DFT-PBEsol gives a neutral Si-on-Fe antisite defect in trigonal Fe2Si3 in No. 164 (supercell size: 30 atoms, chemical potential limit: Si-rich) a defect formation enthalpy ΔHf of 0.21 eV.